formula	space group	case	functional	peak relaxation-time-normalized power factor at room temperature [×10¹⁰ W/(m K² s)]	peak relaxation-time-normalized power factor at 600 K [×10¹⁰ W/(m K² s)]	peak relaxation-time-normalized power factor at 900 K [×10¹⁰ W/(m K² s)]
AsTeSe₂	P1, No. 1	conduction electrons	HSE06 + SOC	7.7	23	40